Simulation summary

crystal & case & method & remark & lowest unoccupied level of the slab (after the step, with any gaseous product gone, relative to vacuum) [eV] \\
\hline
low-cristobalite SiO$_{2}$(101) carrying 4.9 single (Q³) SiOH groups per 100 Å² & reaction O-GaMe2* + iPrOH → O-GaMe(OiPr)* + CH4 (co-reactant's ligand exchange; following O-H* + GaMe3 → O-GaMe2* + CH4; the grafted Ga is bonded to one O and one OH of the surface), in-plane supercell area of 1.63 nm² & HSE06-D3(BJ)//r2SCAN+rVV10 & - & -1.06 \\
H/Si(100)-(2×1) with one H at each end of every dimer & reaction Si-H* + SiH3Me → Si-SiH2Me* + H2 (ligand exchange on a hydrogen-ended surface), in-plane supercell area of 1.18 nm² & HSE06-D3(BJ)//r2SCAN+rVV10 & its k-points omit Γ, so the gap may be too wide & -3.23 \\
otherwise chlorine-terminated Si(001)-2×1 surface & reaction I* + H* → HI(g) (recombinative desorption) at the two atoms of one dimer (Ge-I and Ge-H), in-plane supercell area of 2.36 nm² & HSE06-D3(BJ)//r2SCAN+rVV10 & its k-points omit Γ, so the gap may be too wide & -4.80 \\
4H-SiC(0001), with one H on each top Si atom & etch step (*C)3Si• + CHF3(g) → (*C)3SiF + CHF2(g) (the dangling bond taking F from CHF3), 0.98 nm² cell & HSE06-D3(BJ)//r2SCAN+rVV10 & on the hexagonally stacked one of this polytype's two terraces & -3.29 \\